DFT results

## TlPd₇ (I4/mmm)
PET-OMAD-S (machine-learned potential) results
incompressibility: 170 GPa